Computed values

InAl4AsSb4 (R3m, rhombohedral), +0.75% uniaxial strain along [11-20] by HSE03 → calculated direct gap Eg,dir 0.348 eV
HfAl2Mn3 (P4/mmm) by MACE-MPA-0 (machine-learned potential) → frequency of the lowest Γ-point optical mode (negative values denote imaginary frequencies) 107.4 1/cm
lead mercury tin telluride (Pb3HgSnTe5) (R3m, rhombohedral) by PET-OMAD-S (machine-learned potential) → enthalpy of formation -0.28 eV/atom
GaSb (C2/m) by HSE06 → calculated band gap Eg 0.56 eV [measured: GaSb (sphalerite, F-43m): band gap 0.72 eV (at Γ)]
Sr-Cu-In compound SrCuIn (C2/m, monoclinic) by r²SCAN+SOC → average volume per atom 25.5 Å^3/atom
BeZn5Se6 (P3m1) by PBEsol (remark: without LO-TO splitting) → maximum zone-center phonon frequency (no LO-TO splitting) 514 1/cm
MgCdHgZnTe4 (Pm, monoclinic) by MACE-MPA-0 (machine-learned potential) → enthalpy of formation -0.51 eV/atom
CsKCd2SPo2 (Cm, monoclinic), +3.6% biaxial strain in the (001) plane, other dimensions held by r²SCANh → calculated band gap Eg 1.80 eV